Calculated properties

[rev-vdW-DF2] LaPt4Zn6 (space group P-6m2, No. 187), Ag on the Zn site (11-fold site), sublattice concentration 1/18 (remark: doubtful: it includes the strain energy of another functional's geometry): energy of substitution = 0.92 eV
[r2SCAN+SOC] BaTeSe2 (space group P4mm), K substituting for Ba, 1 in 8 (remark: doubtful: it includes the strain energy of another functional's geometry): energy of substitution = 2.30 eV
[r²SCAN] TaMoIr2 (space group P4/mmm, No. 123), Pt on the Ir site, sublattice concentration 1/16: energy of substitution = -0.24 eV
[r²SCAN] Nb2V3Fe (space group R-3m, No. 166), Co on the Fe site, sublattice concentration 1/4: energy of substitution = -0.09 eV
[HSE] BaSrTiSe4 (space group P21/m, No. 11), Nb on the Ti site, sublattice concentration 1/4: energy of substitution = 1.89 eV
[r²SCAN] V6WGe (space group Pm-3), Mo substituting for W, 1 in 4: energy of substitution = -0.02 eV
[HSE] Ti4InBiN2 (space group P-6m2, No. 187), O on the N site, sublattice concentration 1/8: energy of substitution = -0.88 eV
[HSE] MgYAuCu (space group F-43m), Pd substituting for Au, 1 in 8: energy of substitution = -0.22 eV
[r²SCAN] VPt2S6 (space group P-3m1, No. 164), Fe on the vanadium site, sublattice concentration 1/4 (remark: doubtful: it includes the strain energy of another functional's geometry): energy of substitution = 2.06 eV
[GGA-PBEsol] Sc3Pt2Al (space group C2/m), Cd substituting for Al, 1 in 6: energy of substitution = 0.45 eV
[PET-OMat-S (machine-learned potential)] ordered Ba0.75Ca0.25Mg (space group P4/mmm, No. 123), Mn on the Mg site (9-fold site), sublattice concentration 1/16: energy of substitution = 1.33 eV
[GGA-PBEsol] PdAgZn2 (space group Fm-3m, No. 225), Pt on the Pd site, sublattice concentration 1/8: energy of substitution = -0.05 eV
[WC] AuCoS2 (space group P2/c, No. 13), Pb on the Au site, sublattice concentration 1/8 (remark: doubtful: it includes the strain energy of another functional's geometry): energy of substitution = -0.32 eV
[r²SCAN] SrScPt2In (space group I-4m2), W substituting for Sc, 1 in 5: energy of substitution = 3.36 eV
[MACE-MPA-0 (machine-learned potential)] NbCoAl5 (space group P4/mmm), Fe substituting for Co, 1 in 4: energy of substitution = 0.32 eV
[r2SCAN+D3(BJ)+SOC] In2SnS (space group I-42d, No. 122), As on the Sn site, sublattice concentration 1/8 (remark: doubtful: it includes the strain energy of another functional's geometry): energy of substitution = -0.17 eV